Simulation summary

With vdW-DF2, we obtain for the (100) surface of YMnSiN in P4/nmm (5.4 Å film) (remark: doubtful) a vacuum work function of 4.1 eV.
Calculations on Bi_S (site 1 of 3) in wurtzite-stannite CdCu2SiS4 (1 in every 16 substituted) with N12-SX yield a calculated occupied-unoccupied gap of 0.808 eV, a total spin moment per cell of 0.997 Bohr magnetons and a largest local magnetic moment (spin contribution) of 0.293 Bohr magnetons.
With PBEsol, we obtain for Mg2NbPd3 intermetallic in No. 123 a C33 of 159.4 GPa, a C44 of 85.87 GPa, a Poisson's ratio (Hill) of 0.304, a v_L (polycrystal) of 5.068 km s⁻¹, a S-wave velocity of the polycrystalline material of 2.691 km s⁻¹ and a Θ_D (elastic) of 358.9 K.
Calculations on Hf_Ca in Ca2Zn3InGa4 intermetallic in No. 21 (1 in every 6 substituted) with r²SCAN+SOC (remark: doubtful: it includes the strain energy of another functional's geometry) yield an energy of substitution of 1.8 eV.
Calculations on a sheet of ZrReSe4 in C2/m (2 layers) with MS-PBEl yield a vacuum work function of 5.3 eV.
With PBEsol, we obtain for the (100) facet of CaCuAl intermetallic in No. 139 (d_slab = 4.3 Å) a vacuum work function of 3.1 eV.
With r²SCAN+SOC, we obtain for V_Ba⁰ in AuBa2Te2F2 in No. 115 (28-atom supercell, referenced to the pure elements) a ΔE_f of 6.0 eV.
Calculations on V_S⁰ (site 5 of 10) in Hf3ZrTaS10 (hafnium zirconium tantalum sulfide) in No. 156 (45-atom simulation cell) with rVV10 yield a density of electronic states g(E) within roughly 0.4 eV on either side of the Fermi level of 0.367 states/eV per atom.
With r2SCAN, we obtain for SnMnSb2O8 in No. 65 (remark: not the ground state) a density of electronic states g(E) within roughly 0.4 eV on either side of the Fermi level of 0.155 states/eV per atom, a spin polarisation in the vicinity of the Fermi level of 89.27 % and a largest local magnetic moment (spin contribution) of 4.235 Bohr magnetons.
With HSE06, we obtain for Al_B in GaIn4BAs6 in No. 1 (1 in every 4 substituted) a calculated widest gap in the density of states around E_F of 0.473 eV and a calculated occupied-unoccupied gap of 0.473 eV.
With HSE06, we obtain for Pd substituting for Pt in Pt2CuIn4 in R-3m (1 in 8) a density of electronic states g(E) within roughly 0.4 eV on either side of the Fermi level of 0.385 states/eV per atom.
Calculations on the (0001) facet of Ag6Al intermetallic in No. 148 (d_slab = 4.7 Å) with HSE06 (remark: doubtful) yield a density of electronic states g(E) within roughly 0.2 eV on either side of the Fermi level of 0.246 states/eV per atom.